Sn on B's site beside Cl on N's site in free-standing monolayer h-BN; r2SCAN+rVV10 (remark: depends on the cell's size; a lower bound, as the guest's own compounds aren't counted; not checked against measurements); formation energy when neutral (B-rich, with Sn from α-Sn and Cl from Cl2 gas) 4.02 eV; formation energy when neutral (N-rich, with Sn from α-Sn and Cl from Cl2 gas) 4.02 eV
ZnO, Hf substituting for Zn, 1×10²⁰ cm⁻³ of defects in the +2 charge state, neglecting phonon-carrier scattering; HSE06 (partly with r2SCAN force constants) + T-matrix and Boltzmann transport (remark: the same calculation in r2SCAN missed its lab check on dopants that give free carriers; the defect's scattering is probably a little low; the change in the bonds probably reaches beyond the atoms calculated; the longest shear waves are probably too slow); average phonon-defect relaxation rate 1/τ at 0.5 THz, force-constant change only 0.38 ns⁻¹; average phonon-defect relaxation rate 1/τ at 1 THz, force-constant change only 4.3 ns⁻¹